DFT results

[r2SCAN+U] Ag5Ni2V3O12 (C2): density = 5.43 g/cm³
[r2SCANh] BaSr7Ti8O24 (Pm-3m): net magnetic moment = 0.0 μB/atom
[DFT-r2SCAN] NbSiB (Cmcm): volume = 12 Å³/atom
[DFT-PBEsol] DyLu3Hg4 (Im-3m): volume = 23 Å³/atom
[Boltzmann equation in r2SCAN] rock-salt BaO, temperature: 600: mean width of the phonons, as a share of their frequency, at 600 K by the Boltzmann equation in r2SCAN = 24.60 %
[r2SCAN+rVV10] Zn2InPS2 (Imm2): net magnetic moment = 0.0 μB/atom
[Boltzmann equation in the hybrid HSE06] SnSi2N2 (Cmc21), temperature: 300: mean lattice thermal conductivity in HSE06 at 300 K = 47.3 W/(m K), lattice thermal conductivity in its worst direction at 300 K by the Boltzmann equation in HSE06 = 35.53 W/(m K), ratio of the best direction's lattice thermal conductivity to the worst's at 300 K by the Boltzmann equation in HSE06 = 1.73, mean width of the phonons, as a share of their frequency, at 300 K by the Boltzmann equation in HSE06 = 0.30 %, share of the lattice thermal conductivity that is tunnelling between modes at 300 K by the Boltzmann equation in HSE06 = 0.00 %
[r2SCAN+rVV10] wurtzite BN: net magnetic moment = 0.0 μB/atom
[DFT-r2SCAN] YCuPO (P4/nmm): net magnetic moment = 0.0 μB/atom
[the Bethe-Salpeter equation for an X-ray absorption spectrum (on r2SCAN's bands)] (ClF2)(PF6) (Pcca): cross-section at the first peak of the Cl K edge by the Bethe-Salpeter equation = 1.17 Mb
[DFT-r2SCAN] Y4AsTe3 (Pm-3m): contrast of the reflectance between polarisations at 555 nm = 0 points
[DFT-r2SCAN] MgNb3O8 (P2), no spin: formation energy = -2.9 eV/atom
[DFT-r2SCAN] MgPdSn (F-43m): volume = 21 Å³/atom
[DFT-r2SCAN] Sr2CaSn6N6 (R-3): density = 5.82 g/cm³, energy above competing phases = 115 meV/atom, cohesive energy = 3.91 eV/atom
[DFT-r2SCAN] MgZr2N3 (C2/m): density = 5.93 g/cm³, energy above competing phases = 31 meV/atom, cohesive energy = 6.29 eV/atom, states at Fermi level = 0.23 per eV per atom
[r2SCAN, with independent particles] ZrGeTe (P4/nmm): film's extinction coefficient k at 365 nm = 2.12, film's refractive index n at 365 nm = 3.31
[r2SCAN+rVV10] Os2TaAl (Fm-3m): volume = 15 Å³/atom
[DFT-r2SCAN] NbSe5 (Cmcm): width of the hyperbolic range of photon energy = 0.06 eV, chroma C* = 8, lightness L* = 67, redness a* = 1, yellowness b* = 8, least plasma energy over polarisations = 0.78 eV
[Boltzmann equation in r2SCAN, with Hf's mass set to 91.2] La2Hf2O5S2 (I4/mmm), temperature: 300, mass of: Hf, mass: 91.2: share of the lattice thermal conductivity that is tunnelling between modes at 300 K by the Boltzmann equation in r2SCAN, with one element's mass changed = 3.00 %, share of the heat-carrying phonons' scattering that is by four-phonon collisions at 300 K by the Boltzmann equation in r2SCAN, with one element's mass changed = 5.0 %, free path beyond which half of the heat is carried at 300 K by the Boltzmann equation in r2SCAN, with one element's mass changed = 63.6 nm, lattice thermal conductivity along a at 300 K by the Boltzmann equation in r2SCAN, with one element's mass changed = 10.81 W/(m K), lattice thermal conductivity along b at 300 K by the Boltzmann equation in r2SCAN, with one element's mass changed = 10.81 W/(m K), lattice thermal conductivity along c at 300 K by the Boltzmann equation in r2SCAN, with one element's mass changed = 4.94 W/(m K)
[Meep, on r2SCAN with the gap of HSE06] Ni8Mn4OS11 (P63mc), gap: HSE06, wavelength: 193, period: 100, width: 30, height: 150: wire-grid extinction ratio at 193 nm = 36.6 dB, wire-grid transmittance at 193 nm = 25 %
[DFT-r2SCAN] Cu2Cd Laves phase (P63/mmc): formation energy = 0.0 eV/atom; vs experimental value: Cu2Cd (MgZn2 type (C14), P63/mmc): formation enthalpy = -6.4 kJ/mol (298 K)
[r2SCAN+rVV10] Te4S (P3221), (11-21) surface plane: surface energy = 0.3 J/m2
[DFT-r2SCAN] Pb2YRuO6 (C2/m): largest atomic moment = 1.49 μB, magnetisation = 0.00 T, lead of parallel spins over the best other order = -67 meV per magnetic atom
[r2SCAN+rVV10] CdZn2Se3 (Cmc21): calculated band gap = 1.6 eV
[r2SCANh] NdTiNbO6 (P21/c) (remark: 4f levels left out): calculated least direct gap = 4.72 eV, calculated band gap with spin-orbit coupling = 4.72 eV
[linear response in r2SCAN] ScMgRuH6 (F-43m), spin-orbit: if heavy: electron-phonon coupling λ = 1.46
[DFT-HSE06] PbAs2Te4 (C2/c): calculated band gap = 1.0 eV
[DFT-r2SCAN] KTaO2 (R3m): calculated band gap = 1.7 eV
[r2SCAN+U] FeVO4 (C2/m) (remark: without LO-TO splitting): highest zone-center phonon frequency = 924 cm-1
[r2SCAN+rVV10] Be2PH (Pm): bulk modulus = 78 GPa
[r2SCAN+rVV10] Sc2PoS2 (Immm): bulk modulus = 54 GPa
[DFT-r2SCAN] TiTa3CoOs3Sb4 (R3m), (12-32) surface plane, non-spin-polarized (remark: may be polar): surface energy = 2.2 J/m2